Computed values

Q: What does LAK ΔSCF on r²SCAN geometries give for a Ga atom (with a share of the trapped electrons; neighbours O at 1.87, 1.88 and 1.92 Å; nearest metal Ga at 2.57 Å; 1.5 Å from the defect) at an O vacancy (charge 0; the missing O was bonded to 2 Ga and 2 Zn; nearest metals Ga at 1.5 Å, Ga at 1.6 Å, Zn at 2.5 Å, Zn at 3.3 Å and Zn at 3.6 Å) in amorphous InGaZnO4 of low density (5.24 g/cm³) (remark: not checked against measurements; a learned potential made the glass)?
A: The ΔEB(Ga 2p) with respect to the pristine-film Ga average is -0.51 eV.